Calculated properties

Within DFT (r2SCAN), a Ga atom (bonded to 4 O; 3.92 Å from the defect) at an O vacancy holding one H (charge -1; as H on metal; the missing O was bonded to 1 In, 1 Ga and 2 Zn; nearest metals Zn at 1.8 Å, In at 2.0 Å, Ga at 2.2 Å, Zn at 2.3 Å and In at 3.4 Å) in a-InGaZnO4 (cooling rate 270 K/ps) (remark: not checked against measurements; a learned potential made the glass; it may ionize in a larger cell; metals trap two of the electrons, and in HSE06 such forms are almost never as stable as charge +1; includes a lasting rearrangement of the glass; without the cell's charged background, about 0.2 eV higher per unit of positive charge; with the core hole its sign may differ) is found to have an initial-state ΔBE(Ga 1s) vs. the Ga mean in the defect-free film of -0.24 eV and a Ga 1s BE shift (initial state only, same atom, defective minus pristine) of -0.16 eV.

A Ga atom (bonded to 5 O; to 4 O without the defect; 2.32 Å from the defect) at interstitial H (charge +1; as a hydroxyl; nearest metals Ga at 2.3 Å, Ga at 2.3 Å, Ga at 2.8 Å, Ga at 2.8 Å and Ga at 3.2 Å) in Ga2O3 (amorphous) was studied in DFT (r2SCAN) (remark: not checked against measurements; a learned potential made the glass; without the cell's charged background, about 0.2 eV higher per unit of positive charge; with the core hole its sign may differ), where its initial-state ΔBE(Ga 1s) vs. the Ga mean in the defect-free film equals 0.26 eV and its Ga 1s BE shift (initial state only, same atom, defective minus pristine) equals 0.53 eV.